r2SCAN molecular dynamics run on non-crystalline SiO2 having 1.4 free OH groups per nm² of surface, one impact of a neutral 50 eV Ar atom, incident at 75° from the normal, on a line that passes 1.09 Å from O 0.7 Å below the top and 0.87 Å from Si 1.7 Å below the top, slab at 0 K (remark: not checked against measurements; the total energy wasn't well conserved; one trajectory, not a mean; a learned potential made the glass) finished: outgoing kinetic energy of the scattered argon projectile = 24.53 eV, E_out/E_in for reflected Ar = 49.1 %
r2SCAN molecular dynamics run on initially bare TiN(100), after 11.2 exchanges per nm² of N for 2 O, one impact of a neutral 25 eV Ar atom, incident along the normal, on a line that passes 1.72 Å from O 0.4 Å above the top and 1.61 Å from O 0.2 Å above the top, slab at 0 K (remark: not checked against measurements; one trajectory, not a mean) finished: outgoing kinetic energy of the scattered argon projectile = 2.71 eV, E_out/E_in for reflected Ar = 10.8 %, Ar reflection angle (from the surface normal) = 14 degrees, scattering angle of reflected Ar relative to the incident direction = 166 degrees
PBEsol molecular dynamics run on initially bare Si(100), with buckled dimers (p(2×2)), after adding 13.5 F per nm², one impact of a neutral 15 eV Ar atom, incident along the normal, on a line that passes 0.72 Å from F 1.0 Å above the top and 1.81 Å from Si 0.2 Å below the top, slab at 0 K (remark: not checked against measurements; one trajectory, not a mean) finished: outgoing kinetic energy of the scattered argon projectile = 0.95 eV, E_out/E_in for reflected Ar = 6.4 %
r2SCAN molecular dynamics run on bare Si0.5Ge0.5(100), with buckled dimers (p(2×2)), one impact of a neutral 15 eV Ar atom, incident along the normal, on a line that passes 0.80 Å from Ge at the top and 1.81 Å from Ge 1.5 Å below the top, slab at 0 K (remark: not checked against measurements; one trajectory, not a mean) finished: outgoing kinetic energy of the scattered argon projectile = 3.53 eV, E_out/E_in for reflected Ar = 23.5 %, Ar reflection angle (from the surface normal) = 30 degrees, scattering angle of reflected Ar relative to the incident direction = 150 degrees